* Al2PAs (R-3m): DFT (PBEsol) (remark: without LO-TO splitting) top optical phonon 325 cm⁻¹
* ScBiO2Te (#107), biaxial ε_∥ = -3%, (110) plane: DFT (PBEsol) computed band gap 0.80 eV
* In2GaAlO6 (indium gallium aluminum oxide) (#146), uniaxially strained by +2% along [0001]: DFT (PBEsol) computed smallest direct gap 2.151 eV
* TaMo5N6 (P-6m2): DFT (PBE) density 10.01 g/cm³, mean distance to the nearest neighbour 2.187 Å, lattice constant a 2.888 Å, lattice constant c 17.10 Å, mean distance from the Mo site to its 6 nearest neighbours 2.192 Å
* AlInO3 (aluminum indium oxide) (#167), biaxial ε_∥ = +1%, (0001) plane: DFT (PBE) energy relative to the unstrained cell 2.751 meV/atom, mean in-plane stress, positive in tension 4.532 GPa
* Zr3GeO8 (#38): SCAN (remark: doubtful) hole mass (harmonic mean over directions) 1.783 m_e
* Al4AsSb3 (Amm2): DFT (PBE) (remark: doubtful: it includes the strain energy of another functional's geometry) energy of formation -0.22 eV per atom
* rock-salt aluminum nitride, at 3 GPa: GW (G0W0 from PBE) computed band gap 6.22 eV [experiment: AlN (wurtzite, P63mc) at ambient pressure: band gap = 6.2 eV (298 K)]